Simulation summary

- aqueous-phase reaction between H₂O₂ and Hf(OH)(OSiH₃)₃ forming Hf(OH)(OOH)(OSiH₃)₂ and SiH₃(OH), 1 mol dm⁻³ in pure water, undissociated forms, no explicit solvent: PBE0-D3(BJ)/SMD//B3LYP-D4 (remark: checked against only a few measurements) G(products) − G(reactants) at 25 °C 15.6 kJ/mol
- aqueous-phase reaction between HBr and Cd(OH)(TeH)(H₂O)₂ forming CdBr(OH)(H₂O)₂ and TeH₂, 1 mol dm⁻³ in pure water, undissociated forms, no explicit solvent: ωB97M-V/SMD//B3LYP-D4 (remark: checked against only a few measurements) G(products) − G(reactants) at 25 °C -34.5 kJ/mol, electronic energy of reaction -32.8 kJ/mol
- aqueous-phase reaction between S(O)₂(OH)(OOH) and SiH(OH)₂(SiH₃) forming H₂SO₄ and SiH(OH)₂(OSiH₃), 1 mol dm⁻³ in pure water, undissociated forms, no explicit solvent: ωB97M-V/SMD//B3LYP-D4 (remark: checked against only a few measurements) G(products) − G(reactants) at 25 °C -571.4 kJ/mol, electronic energy of reaction -579.2 kJ/mol
- aqueous-phase reaction between H₂O and HfF₃(NH₂) forming NH₃ and HfF₃(OH), 1 mol dm⁻³ in pure water, undissociated forms, no explicit solvent: r²SCAN-D4/SMD//B3LYP-D4 (remark: checked against only a few measurements) G(products) − G(reactants) at 25 °C -73.9 kJ/mol
- aqueous-phase reaction between H₂O and AlCl₂(SbH₂)(H₂O) forming AlCl₂(OH)(H₂O) and SbH₃, 1 mol dm⁻³ in pure water, undissociated forms, no explicit solvent: PBE0-D3(BJ)/SMD//B3LYP-D4 (remark: checked against only a few measurements) G(products) − G(reactants) at 25 °C -68.4 kJ/mol
- aqueous-phase reaction between HCl and AlCl₂(AsH₂)(H₂O) forming AsH₃ and AlCl₃(H₂O), 1 mol dm⁻³ in pure water, undissociated forms, no explicit solvent: DLPNO-CCSD(T)/CBS//B3LYP-D4 plus ωB97M-V/SMD solvation (remark: checked against only a few measurements) G(products) − G(reactants) at 25 °C -107.0 kJ/mol
- the aqueous reaction H2O2 + Si(OH)3(OAs(OH)2) → Si(OH)3(OOH) + As(OH)3, undissociated molecules at 1 mol/L in pure water, no explicit solvent: ωB97M-V/SMD//B3LYP-D4 (remark: checked against only a few measurements) G(products) − G(reactants) at 25 °C 16.6 kJ/mol, electronic energy of reaction 32.3 kJ/mol
- aqueous reaction HF + C2H8O2Si2 (SMILES O[Si]1(O)C[SiH2]C1) → SiF(OH)2(CH2SiH2CH3), 1 mol dm⁻³ in pure water, undissociated forms, no explicit solvent: ωB97M-V/SMD//B3LYP-D4 (remark: checked against only a few measurements; the continuum hydrates HF too weakly) G(products) − G(reactants) at 25 °C -191.6 kJ/mol, electronic energy of reaction -231.7 kJ/mol
- aqueous-phase reaction between HOCl and GeH(OH)(SiH₃)₂ forming HCl and GeH(OH)(SiH₃)(OSiH₃), 1 mol dm⁻³ in pure water, undissociated forms, no explicit solvent: PBE0-D3(BJ)/SMD//B3LYP-D4 (remark: checked against only a few measurements) G(products) − G(reactants) at 25 °C -341.8 kJ/mol
- aqueous-phase reaction between CH₃C(O)OOH and Ge(GeH₃)₃(OGeH₃) forming CH₃COOH and Ge(GeH₃)₂(OGeH₃)₂, 1 mol dm⁻³ in pure water, undissociated forms, no explicit solvent: PBE0-D3(BJ)/SMD//B3LYP-D4 (remark: checked against only a few measurements) G(products) − G(reactants) at 25 °C -348.7 kJ/mol
- aqueous-phase reaction between SiF₃(CH₂CH₃) and H₂O forming CH₃(CH₃) and SiF₃(OH), 1 mol dm⁻³ in pure water, undissociated forms, no explicit solvent: DLPNO-CCSD(T)/CBS//B3LYP-D4 plus ωB97M-V/SMD solvation (remark: checked against only a few measurements) G(products) − G(reactants) at 25 °C -93.3 kJ/mol
- the aqueous reaction CH3COOH + SiF3(N(SiH3)2) → SiF3(OC(O)(CH3)) + SiH3(NHSiH3), undissociated molecules at 1 mol/L in pure water, no explicit solvent: DLPNO-CCSD(T)/CBS//B3LYP-D4 plus ωB97M-V/SMD solvation (remark: checked against only a few measurements) G(products) − G(reactants) at 25 °C -0.8 kJ/mol
- aqueous-phase reaction between HOCl and Si(SiH₃)₄ forming HCl and Si(SiH₃)₃(OSiH₃), 1 mol dm⁻³ in pure water, undissociated forms, no explicit solvent: r²SCAN-D4/SMD//B3LYP-D4 (remark: checked against only a few measurements) G(products) − G(reactants) at 25 °C -370.0 kJ/mol
- formation of Si(NHSiH₃)₃(OP(O)(OH)₂) and NH₃ from Si(NH₂)(NHSiH₃)₃ and H₃PO₄ in water, 1 mol dm⁻³ in pure water, undissociated forms, no explicit solvent: DLPNO-CCSD(T)/CBS//B3LYP-D4 plus ωB97M-V/SMD solvation (remark: checked against only a few measurements) G(products) − G(reactants) at 25 °C -49.1 kJ/mol
- reaction between CH₃COOH and Si(OH)₂(CH₃)(OSiH₃) in aqueous solution giving Si(OH)₂(CH₃)(OC(O)(CH₃)) and SiH₃(OH), 1 mol dm⁻³ in pure water, undissociated forms, no explicit solvent: r²SCAN-D4/SMD//B3LYP-D4 (remark: checked against only a few measurements) G(products) − G(reactants) at 25 °C 23.2 kJ/mol
- transformation of Ti(OH)₃(OTiF₂(OH)) into TiF₂Cl(OH) and Ti(OH)₄ by reaction with HCl under aqueous conditions, 1 mol dm⁻³ in pure water, undissociated forms, no explicit solvent: ωB97M-V/C-PCM//B3LYP-D4 (remark: checked against only a few measurements) G(products) − G(reactants) at 25 °C 2.3 kJ/mol
- the aqueous reaction CH3C(O)OOH + SiF3(Ge(GeH3)3) → CH3COOH + SiF3(OGe(GeH3)3), undissociated molecules at 1 mol/L in pure water, no explicit solvent: r²SCAN-D4/SMD//B3LYP-D4 (remark: checked against only a few measurements) G(products) − G(reactants) at 25 °C -437.4 kJ/mol
- aqueous-phase reaction between H₂O₂ and Si(OH)₃(OBF₂) forming BF₂(OOH) and Si(OH)₄, 1 mol dm⁻³ in pure water, undissociated forms, no explicit solvent: DLPNO-CCSD(T)/CBS//B3LYP-D4 plus ωB97M-V/SMD solvation (remark: checked against only a few measurements) G(products) − G(reactants) at 25 °C 12.7 kJ/mol
- aqueous-phase reaction between NH₂OH and Ge(OH)(SiH₃)₃ forming Ge(OH)(ONH₂)(SiH₃)₂ and SiH₄, 1 mol dm⁻³ in pure water, undissociated forms, no explicit solvent: PBE0-D3(BJ)/SMD//B3LYP-D4 (remark: checked against only a few measurements) G(products) − G(reactants) at 25 °C -2.0 kJ/mol
- aqueous-phase reaction between CH₃C(O)OOH and Si(OH)₃(PH₂) forming CH₃COOH and Si(OH)₃(OPH₂), 1 mol dm⁻³ in pure water, undissociated forms, no explicit solvent: ωB97M-V/C-PCM//B3LYP-D4 (remark: checked against only a few measurements) G(products) − G(reactants) at 25 °C -411.1 kJ/mol
- aqueous reaction H3PO4 + Al(OH)2(NHAlF(OH)(H2O))(H2O) → P(O)(OH)2(OAlF(OH)(H2O)) + Al(OH)2(NH2)(H2O), 1 mol dm⁻³ in pure water, undissociated forms, no explicit solvent: PBE0-D3(BJ)/SMD//B3LYP-D4 (remark: checked against only a few measurements) G(products) − G(reactants) at 25 °C -64.6 kJ/mol
- the aqueous reaction HCl + Al(OH)2(PH2)(H2O) → PH3 + AlCl(OH)2(H2O), undissociated molecules at 1 mol/L in pure water, no explicit solvent: ωB97M-V/SMD//B3LYP-D4 (remark: checked against only a few measurements) G(products) − G(reactants) at 25 °C -132.5 kJ/mol, electronic energy of reaction -130.8 kJ/mol
- reaction H₃PO₄ + ZrF₃(OSi(OH)₃) → ZrF₃(OP(O)(OH)₂) + Si(OH)₄ in aqueous solution, 1 mol dm⁻³ in pure water, undissociated forms, no explicit solvent: LC-ωPBE-D3(BJ)/SMD//B3LYP-D4 (remark: checked against only a few measurements) G(products) − G(reactants) at 25 °C -6.7 kJ/mol
- the aqueous reaction SiF3(Si(GeH3)2(SiH3)) + H2O → SiF3(OH) + SiH(GeH3)2(SiH3), undissociated molecules at 1 mol/L in pure water, no explicit solvent: ωB97M-V/C-PCM//B3LYP-D4 (remark: checked against only a few measurements) G(products) − G(reactants) at 25 °C -112.5 kJ/mol